Calculated properties

r2SCAN+rVV10 predicts that the reaction CH3* → CH2* + H* (decomposition of an adsorbed fragment; the group's H moves to a surface N atom that is three or more bonds from its site, and its C atom bonds to a surface In atom that is two bonds from its site) at two bonded surface atoms (In-CH3 and N-H) on otherwise unpassivated InN(11-20) surface (lateral cell area of 1.40 nm²) has a H–N distance for the bond formed in the reaction, in the product of 1.02 Å and a C–In distance for the bond formed in the reaction, in the product of 2.26 Å.